With DFT-r2SCAN, we obtain for In6PSb5 (space group C222, #21) (under +6.75% shear between [100] and [010]) an average nearest-neighbour interatomic distance of 2.723 Å, a min. P–1NN distance of 2.595 Å and a first-shell P bond distance (max.) of 2.632 Å.
With DFT-r2SCAN, we obtain for Rb2GeF6 (space group Fm-3m, #225) (at the lattice parameters of Cs2GeF6) an average nearest-neighbour interatomic distance of 2.123 Å and a mean distance d_avg of the 12 nearest atoms from the Rb site of 3.195 Å.
Calculations on TiO3 (space group R-3c, #167) (at the lattice parameters of IrO3) with DFT-r2SCAN yield an average nearest-neighbour interatomic distance of 1.913 Å and a mean distance d_avg of the 6 nearest atoms from the Ti site of 1.913 Å.
Calculations on Ti2AgH2 (space group I4/mmm, #139) (at the lattice parameters of Ti2FeH2) with DFT-r2SCAN yield an average nearest-neighbour interatomic distance of 1.980 Å and a mean distance d_avg of the 8 nearest atoms from the Ag site of 2.661 Å.